| Compound | Symmetry | Theory | Magnetic moment per atom [μB/atom] |
|---|---|---|---|
| KLiO | Cmce | DFT (r2SCAN) | 0.00 |
| orthorhombic BaLaScZrO6 | Pmc21, orthorhombic | DFT (r2SCAN) | 0.00 |
| trigonal ZnGe2Cl6 | P-31m, trigonal | DFT (r2SCAN) | 0.00 |
| tetragonal CuBeO2 | P42/mmc, tetragonal | r2SCANh | 0.00 |
| half-Heusler NbFeSb | - | DFT (r2SCAN) | 0.00 |
| rhombohedral LuCo4Sn3Sb9 | R3, rhombohedral | r2SCAN+rVV10 | 0.00 |
| cubic TaZn2 | Fd-3m, cubic | r2SCAN+rVV10 | 0.00 |
| hexagonal ZrTa4N6 | P6322, hexagonal | DFT (r2SCAN) | 0.00 |